Computed values

MgN2Ni6Zn in #225; r²SCAN; bare Drude plasma energy: 3.52 eV; lowest plasmon energy: 13.11 eV; localized surface plasmon resonance quality factor −ε_1/ε_2 at 633 nm: 0.03; absorptance averaged over the solar spectrum in the opaque limit: 52 %; luminous transmittance T_lum for a 10 nm thin film: 45 %; average interband dielectric loss factor ε″ over the 800–2500 nm band: 17
MgNb3Fe8 in R3m; r²SCAN; intraband plasma frequency: 2.77 eV; Fermi-surface rms average of v_F: 2.22 ×10⁵ m/s; product of resistivity and mean free path: 15.8 ×10⁻¹⁶ Ω m²; plasma frequency along the direction where it is lowest: 2.49 eV; highest plasma frequency ω_p in any direction: 2.90 eV; resistivity–mean free path product along the best axis: 14.2 ×10⁻¹⁶ Ω m²
Br6CsTiTl2 in #12; r2SCAN+U+rVV10; electron density-of-states effective mass: 7.8 m_0; effective density of states for electrons at T = 300 K: 5.4e+20 cm^-3; ΔE to next CB (same spin): 0.00 eV; hole effective mass m_h*: 6.0 m_0; m_h* (DOS): 7.1 m_0; N_v at 300 K: 4.7e+20 cm^-3
C22H24N2NiO8 in #2; r2SCAN+rVV10; mean atoms-in-molecules (AIM) basin volume for N: 12.4 Å3; mean atoms-in-molecules (AIM) basin volume for H: 4.4 Å3; mean atoms-in-molecules (AIM) basin volume for Ni: 8.8 Å3; mean atoms-in-molecules (AIM) basin volume for C: 10.1 Å3; mean atoms-in-molecules (AIM) basin volume for O: 15.9 Å3